First-principles data

compound	space group	system	method	result
CaSc<sub>2</sub>In<sub>3</sub>	P4/mmm, No. 123	-	PET-OMAD-S (machine-learned potential)	bulk modulus 55 GPa
Co<sub>3</sub>Ni<sub>4</sub>	I4/mmm, No. 139	-	PBEsol	density of states within about 0.4 eV of the Fermi level 1.166 states/eV per atom; spin polarisation near the Fermi level -62.13 %; shear modulus (Hill average) 117.2 GPa; Young's modulus (Hill average) 301.9 GPa; elastic constant C11 436.7 GPa; elastic constant C12 86.50 GPa
Hf2ZrSe2Te4	P3m1	Sb substituting for Se (next to 3 Zr), 1 in 8	rVV10	density of states within about 0.4 eV of the Fermi level 0.265 states/eV per atom
HgNO<sub>3</sub>I	Pnma, No. 62	two-dimensional structure, 2-layer slab	PBEsol+D3(BJ)	electron affinity 4.31 eV